First-principles data

compound & system & theory & remark & log10 of the net rate per site in s⁻¹, ignoring competing reactions (150 °C) & log10 of the net rate per site in s⁻¹, ignoring competing reactions (250 °C) & log10 of the net rate per site in s⁻¹, ignoring competing reactions (350 °C) & log10 of the net rate per site in s⁻¹, ignoring competing reactions (450 °C) \\
\hline
amorphous SiO2 with 4.1 OH/nm² & reaction O-H* + RuCpEt(CO)2 → O-Ru(C5H5)(CO)2* + C2H6 (RuCpEt(CO)2 = dicarbonyl(cyclopentadienyl)(ethyl)ruthenium), in-plane cell area 1.45 nm², pressure of the gas 10 Pa & transition-state theory on r2SCAN+rVV10 & this method missed its lab check on sticking probabilities; an approximate top, which may be no true saddle; one patch of a glass that a learned potential made; the slab has a lower form & -2.1 & -2.0 & -1.8 & -1.7 \\